{"compound": "In-Ga-O in the amorphous phase (In:Ga at. ratio 2:1)", "system": "O atom (bonded to 1 In and 2 Ga; 2.73 Å from the defect) at an O vacancy holding one H (charge -1; as H on metal; the missing O was bonded to 1 In and 2 Ga; nearest metals In at 1.7 Å, Ga at 1.9 Å, Ga at 2.4 Å, In at 3.2 Å and Ga at 3.4 Å)", "method": "HSE06 on r2SCAN geometries", "remark": "such values missed their lab check; a learned potential made the glass; it may ionize in a larger cell; metals trap two of the electrons, and in HSE06 such forms are almost never as stable as charge +1; the sign means little, as η is near 1", "electric quadrupole coupling constant C_Q of the O-17 nucleus [MHz]": 4.58}
{"compound": "gas-phase reaction HfCp2Cl2 + SiH(OSiH3)3 → HfHCpCl2 + Si(OSiH3)3(cyclo[CHCHCHCHCH])", "system": "second reactant: a molecular model of a hydride; surface modeled: silica", "method": "PW6B95-D3(BJ)//ωB97X-D3(BJ)", "remark": "not checked against measurements", "ΔH_rxn at 298 K [kJ/mol]": 152.3}
{"compound": "2H-MoS2", "space_group": "P63/mmc", "system": "Se on S's site next to interstitial H, 2H polytype, at the measured lattice, charge 0, C1 symmetry, local vibrational mode: the highest of 3, mainly a stretch of S-H", "method": "r²SCAN", "ω_harm [cm-1]": 2079, "harmonic wavenumber with deuterium substituted for the hydrogen atom of the defect [cm-1]": 1489, "harmonic wavenumber ω for ³⁴S labelling of a single ³²S site at a distance of 1.40 Å from the defect H atom [cm-1]": 2078}
{"compound": "the reaction NH3* + I* → NH2* + HI* on Mo(110) precovered with 6.2 I per nm²", "system": "1.12 nm² cell", "method": "rev-vdW-DF2", "remark": "not checked against measurements", "energy of reaction with all species adsorbed separately [eV]": 1.55}
{"compound": "HCO adsorbed on Rh(211) precovered with 1.7 (EtCp) per nm²", "system": "1.78 nm² cell", "method": "optB88-vdW//rev-vdW-DF2", "remark": "the same calculation in rev-vdW-DF2 missed its lab check on clean surfaces; the clean surface's cell may differ in width", "coverage-induced change in adsorption energy from the clean surface (positive if weaker) [eV]": -0.15}
{"compound": "wz-ZnS with a cation-site Cd concentration of 16.7%", "system": "0 GPa, Zn40Cd8S48 quasirandom supercell, single configuration, one polar domain", "method": "HSE06", "remark": "not checked against measurements", "piezoelectric coefficient e33 [C/m2]": 0.21, "piezoelectric coefficient e31 [C/m2]": -0.15, "piezoelectric coefficient e15 [C/m2]": -0.11, "piezoelectric stress constant e31,f of a clamped thin film [C/m2]": -0.22}
{"compound": "Y-O cleavage reaction in the wet etch of Y silicate by aqueous HF2⁻ (model cluster Y(OH)2(H2O)-OSi(OH)3)", "system": "explicit solvation by 3 further H2O, 1 mol dm⁻³ etchant, mechanism in which the metal first coordinates the new ligand", "method": "r2SCAN-D4/SMD//B3LYP-D4", "remark": "this method missed its lab check; includes the metal's uptake of water; the metal may hold too few waters; forms with a further bridge, which can be much lower, were left out", "free energy of the product complex with respect to the isolated reactants at 25 °C [kJ/mol]": -98.4}
{"compound": "Si at the Σ7 (111) twist grain boundary in fcc Cu", "system": "one solute atom per 1.16 nm²", "method": "PBEsol", "remark": "the same calculation in r2SCAN missed its lab check", "segregation energy at the most stable site, relative to a substitutional site in bulk Cu (negative = favorable segregation) [eV]": -0.12}
{"compound": "the reaction SiH2Cl2* → SiH2Cl* + Cl* on Ni/Si-terminated NiSi(111) precovered with 1.9 Me-amd per nm²", "system": "1.54 nm² cell, Me-amd: N,N'-dimethylacetamidinate", "method": "r2SCAN+rVV10//rev-vdW-DF2", "remark": "not checked against measurements; an adsorbed state may be short-lived; the layer rearranges into a higher form than its reference, and a lower one may exist; the search may have missed a lower arrangement of the layer", "energy of reaction with all species adsorbed separately [eV]": -0.97}
{"compound": "Ga-Zn-O in the amorphous phase (Ga:Zn at. ratio 1:5)", "system": "O atom (bonded to 4 Zn; 3.81 Å from the defect) at interstitial H (charge -1; as a hydroxyl; nearest metals Zn at 2.3 Å, Zn at 2.5 Å, Zn at 2.8 Å, Zn at 3.0 Å and Zn at 3.4 Å)", "method": "r²SCAN", "remark": "not checked against measurements; a learned potential made the glass; metals trap two of the electrons, and in HSE06 such forms are almost never as stable as charge +1; includes a lasting rearrangement of the glass; without the cell's charged background, about 0.2 eV higher per unit of positive charge; with the core hole its sign may differ", "O 1s BE shift (initial state only) vs. mean O BE of the defect-free film [eV]": 0.37, "initial-state O 1s core-level shift (CLS) from the same atom's binding energy in the pristine structure [eV]": 0.08}
{"compound": "reaction Ir(EtCp)(cod)* → Ir(cyclo[C(CHCH3)CHCHCHCH])(cod)* + H* on Ir(211) precovered with 1.1 (EtCp) per nm²", "system": "1.82 nm² cell, cod: 1,5-cyclooctadiene", "method": "harmonic transition-state theory on r2SCAN+rVV10//rev-vdW-DF2", "remark": "the same calculation in rev-vdW-DF2 missed its lab check on clean surfaces' barriers; the layer rearranges into a higher form than its reference, and a lower one may exist; the search may have missed a lower arrangement of the layer; any barrier to entering the layer is left out; may be too fast, as any rise to the separated fragments isn't counted", "log10 of the reactive sticking coefficient at 300 °C, neglecting site blocking by the layer": 0.0}
{"compound": "uncovered (0001) face of cobalt", "system": "F atom (bonded to 3 Co of the surface; one of 2 alike) of reacted SF4 (split into F2S (on Co) and 2 × F (on Co)), adsorbate coverage of 1.19 per nm²", "method": "r2SCAN+rVV10", "remark": "other products may be lower", "shortest F(adsorbate)–Co(surface) bond length [angstrom]": 2.02, "longest F–Co bond length to the surface [angstrom]": 2.03, "height h above the top non-H atom of the adsorbate-free slab [angstrom]": 1.4}
{"compound": "(110)-stacked superlattice of perovskite-structured CaTiO3 and CaZrO3", "system": "fully relaxed P21/c cell, repeat of 1 + 1 cation layers", "method": "r2SCAN+rVV10", "remark": "not checked against measurements", "O contribution to the valence band maximum": 0.95, "Ti contribution to the conduction band minimum": 0.77, "Zr contribution to the conduction band minimum": 0.15}
{"compound": "In-Zn-O in the amorphous phase (In:Zn at. ratio 2:1)", "system": "O atom (bonded to 4 In; 2.90 Å from the defect) at an O vacancy holding one H (charge +1; as H on metal; the missing O was bonded to 3 In; nearest metals In at 2.0 Å, In at 2.3 Å, In at 3.4 Å, In at 3.6 Å and In at 3.8 Å)", "method": "r²SCAN", "remark": "not checked against measurements; a learned potential made the glass; without the cell's charged background, about 0.2 eV higher per unit of positive charge; with the core hole its sign may differ", "O 1s BE shift (initial state only) vs. mean O BE of the defect-free film [eV]": 0.26, "initial-state O 1s core-level shift (CLS) from the same atom's binding energy in the pristine structure [eV]": -0.04}
{"compound": "Ni2Al3", "space_group": "P-3m1, trigonal", "system": "bound N–vacancy pair, with the vacancy on the Ni site,", "method": "RPBE on rescaled r2SCAN geometries", "remark": "not checked against measurements; the lowest interstitial has a host atom off its site, which may take a high barrier to reach; in the undisturbed crystal it would dissolve less, bind to vacancies more strongly and perhaps move faster", "log10 of the vacancy concentration per host atom required to trap 50% of the N at 100 °C": -14.2, "log10 of the vacancy concentration per host atom required to trap 50% of the N at 400 °C": -7.6, "log10 of the vacancy concentration per host atom required to trap 50% of the N at 800 °C": -4.5}
{"compound": "CuBr(110) slab", "system": "reaction Cu(NH3)* + NH3(g) → Cu(NH3)2* at a top Cu atom (originally bonded to 3 Br), surface unit cell of 1.78 nm²", "method": "rev-vdW-DF2//r2SCAN+rVV10", "remark": "not checked against measurements; a state is an ion pair, not a neutral adsorbed molecule; the whole slab distorted, so it may not be the real surface", "ligand-uptake reaction energy [eV]": -0.84}
{"compound": "TiSi", "space_group": "Pnma, orthorhombic", "system": "Cr interstitial migration, b < c < a", "method": "optB86b-vdW on r2SCAN geometries", "remark": "not checked against measurements", "activation energy for migration in the [010] direction [eV]": 0.79, "activation energy for migration in three dimensions [eV]": 1.21, "solution energy at the highest saddle point, relative to bulk Cr [eV]": 4.63}
{"compound": "bimolecular gas-phase exchange GaF3 + SiH2I2 → GaF2I + SiH2FI", "method": "ωB97X-D3(BJ)", "length of the new gallium–iodine bond in the first reaction product [angstrom]": 2.41, "Mayer bond index for the Ga-I bond formed in the first product": 1.22, "q_Ga (Hirshfeld, product 1) [e]": 0.63, "length of the newly formed Si–F bond in the second product [angstrom]": 1.60, "MBO(Si–F) for the new bond in the second product": 1.11, "Hirshfeld charge of the silicon atom in the second product [e]": 0.39}
{"compound": "In-Zn-O in the amorphous phase (In:Zn at. ratio 1:2)", "system": "O atom (bonded to 3 In and 1 Zn; 3.20 Å from the defect) at interstitial H (charge -1; as a hydroxyl; nearest metals In at 2.4 Å, Zn at 2.5 Å, Zn at 2.5 Å, In at 2.6 Å and Zn at 3.4 Å)", "method": "r²SCAN", "remark": "not checked against measurements; a learned potential made the glass; it may ionize in a larger cell; metals trap two of the electrons, and in HSE06 such forms are almost never as stable as charge +1; without the cell's charged background, about 0.2 eV higher per unit of positive charge; with the core hole its sign may differ", "O 1s BE shift (initial state only) vs. mean O BE of the defect-free film [eV]": -0.07, "initial-state O 1s core-level shift (CLS) from the same atom's binding energy in the pristine structure [eV]": -0.55}
{"compound": "ZrCp(NMe2)3 adsorbed on Ge(100)-(2×1), with one OH and one H on each dimer, and every OH on the same side of the row", "system": "intact molecule, surface coverage 0.78 nm^-2", "method": "r2SCAN+rVV10", "remark": "not checked against measurements; at best metastable, as a reacted form is lower in r2SCAN+rVV10", "adsorption energy, defined as E(adsorbate/surface) − E(surface) − E(free adsorbate) [eV]": -1.14}
{"compound": "amorphous InGaZnO4 of low density (4.75 g/cm³)", "system": "In atom (bonded to 4 O and 1 H; to 5 O without the defect; 2.12 Å from the defect) at an O vacancy holding one H (charge +1; as H on metal; the missing O was bonded to 2 In and 1 Ga; nearest metals Ga at 1.7 Å, In at 2.2 Å, In at 2.3 Å, Ga at 3.0 Å and Zn at 3.1 Å)", "method": "r²SCAN", "remark": "not checked against measurements; a learned potential made the glass; without the cell's charged background, about 0.2 eV higher per unit of positive charge; with the core hole its sign may differ", "In 1s BE shift (initial state only) vs. mean In BE of the defect-free film [eV]": 0.18, "initial-state In 1s core-level shift (CLS) from the same atom's binding energy in the pristine structure [eV]": 0.50}
{"compound": "oxidative attack of H2O2 on the Ga–P bond of the Ga(OH)2(H2O)–PH2 cluster model of GaP in water", "system": "reactants plus 4 explicit H2O, etchant conc. 1 M, multistep oxidative route", "method": "LC-ωPBE-D3(BJ)/SMD//B3LYP-D4", "remark": "this method missed its lab check; includes the metal's uptake of water; the metal may hold too few waters", "free energy of the product complex with respect to the isolated reactants at 25 °C [kJ/mol]": -360.5}
{"compound": "zinc-blende GaAs", "space_group": "F-43m", "system": "Cr on Ga's site, charge 0, spin 3/2, about C3v symmetry, nucleus: As with 4 Ga at 2.45 to 2.46 Å, 6.18 Å from the atom with the most spin, mean of 6 alike", "method": "HSE06", "remark": "the isotropic part lacks core polarization; in a test radical the isotropic part was over 25% off the all-electron value", "principal HFCC A(⁷⁵As), smallest in magnitude [MHz]": 0.43, "intermediate-magnitude principal value of the ⁷⁵As hyperfine tensor [MHz]": 0.57, "arsenic-75 hyperfine tensor eigenvalue with the largest absolute value [MHz]": -6.47}
{"compound": "substrate-free film with 6 layers of cations cut parallel to (001) from a theta-phase Al2O3 crystal (C2/m)", "system": "indices based on a 11.8 × 2.9 × 5.6 Å unit cell, -2% in-plane biaxial strain, no adsorbates", "method": "one-shot HSE06 on r2SCAN+rVV10 orbitals and geometries", "remark": "this method missed its lab check; the k-mesh can miss a band edge", "ionization energy from the bulk VBM averaged over both surfaces [eV]": 11.17}
{"compound": "gas-phase protolysis Ir(CH2CHCHCH2)Cp + HI → Ir(CH2CHCHCH2)I + CpH", "method": "transition-state theory with Eckart tunneling on r2SCAN-D4//ωB97X-D3(BJ)", "remark": "the same calculation in ωB97M-V missed its lab check on rates", "log₁₀ of the rate coefficient in cm³ molecule⁻¹ s⁻¹ at 100 °C in the high-pressure limit": -24.9, "log₁₀ of the rate coefficient in cm³ molecule⁻¹ s⁻¹ at 200 °C in the high-pressure limit": -22.5, "log₁₀ of the rate coefficient in cm³ molecule⁻¹ s⁻¹ at 300 °C in the high-pressure limit": -20.9, "log₁₀ of the rate coefficient in cm³ molecule⁻¹ s⁻¹ at 400 °C in the high-pressure limit": -19.8}
{"compound": "wurtzite GaN", "space_group": "P6_3mc, hexagonal", "system": "Ta substituting for Ga, charge +1, spin 1/2, about Cs symmetry, nucleus: Ga with 4 N at 1.93 to 1.97 Å, 3.28 Å from the atom with the most spin, mean of 2 alike", "method": "HSE06", "remark": "the isotropic part lacks core polarization", "A_iso(⁶⁹Ga) [MHz]": 44.6, "b(⁶⁹Ga) (axial hf term, A∥ = a + 2b) [MHz]": 2.12}
{"compound": "low-density amorphous SiO2", "system": "reaction Si-O + HCl → Si-Cl + H-O of one molecule with one Si-O bond, for cleavage of one 1.62 Å bond selected for a low transition-state energy, where the attacked Si has 4 O neighbors and the departing O has 2 Si neighbors, with an Si–O–Si angle of 123°", "method": "r2SCAN+rVV10", "remark": "this method missed its lab check on reaction energies; the glass is a bond-switching model; the attacked bond doesn't fully break", "E(product) − E(empty glass) − E(free molecule) [eV]": 0.46}
{"compound": "V_O–F complex near the a-HfO2/a-SiO2 interface", "system": "2.7 Å deep in a-HfO2, measured from interface 1", "method": "HISS", "remark": "one site in one model; the glass itself may hold the carrier; includes a wider rearrangement of the stack; the same calculation in HSE06 missed its lab check", "defect level (+1/-1) above EV of a-HfO2 [eV]": 5.48}
{"compound": "fluorinated bixbyite Y2O3(111), with 3.1 F per nm²", "system": "ligand transfer F* + SiHCl(CH3)2 → Cl* + SiHF(CH3)2, which hands Cl to a top Y atom (originally bonded to 3 O and 3 F), 1.94 nm² cell", "method": "HSE06-D3(BJ)//r2SCAN+rVV10", "remark": "not checked against measurements; the reagent may bind far more strongly at the surface's O", "binding energy of the reactant on the surface before reaction (negative if bound) [eV]": -0.77}
{"compound": "4H-SiC", "system": "Ca substituting for Si, 4H polytype, charge 0, spin 1, on the quasi-cubic site of Si, about Cs symmetry, nucleus: Si with 4 C at 1.85 to 1.88 Å, 1.85 Å from the atom with the most spin, mean of 2 alike", "method": "r2SCAN on HSE06 geometries", "remark": "the isotropic part lacks core polarization", "²⁹Si a_iso [MHz]": 12.7, "axial component b of the ²⁹Si hyperfine tensor (A∥ = a + 2b) [MHz]": -0.19}
{"compound": "c-Si", "system": "Bi substitutional adjacent to a S substitutional, lowest formation energy configuration for each q", "method": "DD-r2SCAN", "lowest principal value of the defect elastic dipole, q = +1, Fermi energy at the valence-band maximum (expansion positive) [eV]": 4.0, "median eigenvalue of Pij for q = +1 and EF = Ev (positive = lattice expansion) [eV]": 4.0, "maximum eigenvalue of the elastic dipole tensor Pij for q = +1 and EF = E_VBM (positive = expansive) [eV]": 16.9}
{"compound": "aqueous etch step in which H2O cleaves the Ge-Ge bond of Ge(GeH3)3-GeH3 (cluster model of Ge) with assistance from H3PO4", "system": "3 more waters included explicitly, 1 mol dm⁻³ etchant, proceeds directly with no adduct", "method": "ωB97M-V/SMD//B3LYP-D4", "remark": "this method missed its lab check; a structure keeps a stray imaginary mode", "free energy of the product complex with respect to the isolated reactants at 25 °C [kJ/mol]": 58.2}